Simulation summary

r2SCAN gives In₂O₅Ti (Cmcm, No. 63) a bulk modulus of 170 GPa.

r²SCAN+rVV10 predicts that C₁₃H₁₇Cl₂NO (P2₁, No. 4) has an electron density of states mass of 12 m_e, an effective density of conduction states at 300 K of 9.9e+20 per cm³, a distance to the next conduction band of 0.00 eV, a hole mass of 11 m_e, a hole density of states mass of 13 m_e and an effective density of valence states at 300 K of 1.1e+21 per cm³.

HSE06 gives F₁₀Na₄Pa (P4/m, No. 83) a calculated band gap of 3.89 eV.

r2SCAN gives AgCa₄ (I4̄2d, No. 122) a mean Bader basin volume (Ca) of 27.1 Å³ and a mean Bader basin volume (Ag) of 65.3 Å³.